TaCo (P4/mmm), fixed TaPd cell | HSE12s | magnetic moment 0.8 Bohr magnetons per atom
Sr2Co3Sb4 (P-4m2) | WC (remark: doubtful) | magnetic moment 0.2 Bohr magnetons per atom
PuCu2Si2 (I4/mmm) | DFT-r2SCAN | magnetic moment 0.0 Bohr magnetons per atom
MnFe2PtNi2 (P4mm), under biaxial strain of +2% in the (001) plane | DFT (LDA) (remark: doubtful) | magnetic moment 0.0 Bohr magnetons per atom
Mg2CrTaN4 (P2/m), [100] axis strained uniaxially by -0.75% | DFT-HSE06 | magnetic moment 0.0 Bohr magnetons per atom
Ta2MnCuPt12 (I4/mmm) | DFT-r2SCAN | magnetic moment 0.3 Bohr magnetons per atom
AgSnZnMnSe4 (C2), up-up-down spin configuration | DFT-PBEsol | magnetic moment 0.2 Bohr magnetons per atom
Ru2Cu7Al3 (I-4m2), under biaxial strain of +2% in the (001) plane | DFT-r2SCAN | magnetic moment 0.1 Bohr magnetons per atom
UFe4Al (F-43m) | DFT-PBEsol (remark: doubtful) | magnetic moment 0.7 Bohr magnetons per atom
LiFeHfSnO6 (R3) | DFT-HSE06 (remark: not the ground state) | magnetic moment 0.5 Bohr magnetons per atom
HfFeCo4 (F-43m) | DFT-HSE06 | magnetic moment 1.5 Bohr magnetons per atom
MnRu2Li (R-3m), at 9 GPa | TASK | magnetic moment 0.0 Bohr magnetons per atom
FePt12In3 (P4/mmm) | DFT-HSE06 | magnetic moment 0.5 Bohr magnetons per atom
VMnCoPd (Pmmm) | mBEEF (remark: doubtful) | magnetic moment 0.7 Bohr magnetons per atom
WFePt6 (P4/mmm) | DFT (LDA) | magnetic moment 0.0 Bohr magnetons per atom
Mn6Bi2P (P-62m) | SCAN+rVV10 | magnetic moment 2.3 Bohr magnetons per atom
Gd2Co2B3C (P1), external pressure of 6 GPa | DFT-PBEsol | magnetic moment 1.7 Bohr magnetons per atom
CoP2O6 (P-31m) | DFT-r2SCAN (remark: not the ground state) | magnetic moment 0.3 Bohr magnetons per atom
chi-WCo3 | DFT-r2SCAN | magnetic moment 0.4 Bohr magnetons per atom
PtCo3 (Imm2) | MS-B86bl | magnetic moment 1.5 Bohr magnetons per atom
Pt5Ni3 (P4/mmm), ferromagnetically ordered | DFT-PBEsol | magnetic moment 0.5 Bohr magnetons per atom
MnCo2Si (Fm-3m), fixed MnRh2Si cell | TPSS | magnetic moment 1.3 Bohr magnetons per atom; vs measured: unstrained MnCo2Si (L2_1 Heusler, Fm-3m): saturation moment per atom = 1.23 μB
L12 TiCo3 (Pm-3m), +2.4% strain along the [111] axis, no transverse cell relaxation | SOGGA11 | magnetic moment 0.7 Bohr magnetons per atom
Ru2CoAl2 (I4/mmm) | optB86b-vdW | magnetic moment 0.5 Bohr magnetons per atom
C4H12Br4FeAs (F-43m), [001]–[110] shear strain: +1.5% | rVV10 | magnetic moment 0.2 Bohr magnetons per atom
Hf3FeRh2 (P4/mmm), under biaxial strain of -1.2% in the (001) plane | MS-B86bl (remark: doubtful) | magnetic moment 0.2 Bohr magnetons per atom
Ca2MgCo2 (Immm), fixed Ca2MgRh2 cell | DFT-PBEsol | magnetic moment 0.3 Bohr magnetons per atom
Co2NiAl (Fm-3m), +1.6% uniaxial strain along [111] | vdW-DF-C09 | magnetic moment 0.6 Bohr magnetons per atom
Sr2Fe2O5 (Pbcm), +0.8% uniaxial strain along [010] | DFT-r2SCAN | magnetic moment 1.1 Bohr magnetons per atom
MnCN2 (R-3m) | DFT-r2SCAN | magnetic moment 0.0 Bohr magnetons per atom
SrMnIrAs2 (F222), +0.8% uniaxial strain along [001] | DFT-PBEsol | magnetic moment 0.0 Bohr magnetons per atom
WV2S2Se4 (P3m1), [11-20]–[1-100] shear strain: +3% | HSE06+D3(BJ) | magnetic moment 0.2 Bohr magnetons per atom